First-principles data

crystal & symmetry & method & ΔEf [eV atom⁻¹] \\
\hline
TaV2C2 & R-3m & r2SCAN & -0.63 \\